Calculations on MoH2/Mo(321) with rev-vdW-DF2 yield a net atoms-in-molecules (AIM) charge of the adsorbate of -0.74 e, a change in work function due to adsorption of one adsorbate per 1.11 nm² of -0.02 eV and a highest harmonic vibrational frequency of the adsorbate of 1106 cm^-1.
Calculations on CH2CH2CH2C/Ru(0001) with rev-vdW-DF2 yield a net atoms-in-molecules (AIM) charge of the adsorbate of -0.65 e, a change in work function due to adsorption of one adsorbate per 1.02 nm² of -0.65 eV and a highest harmonic vibrational frequency of the adsorbate of 2955 cm^-1.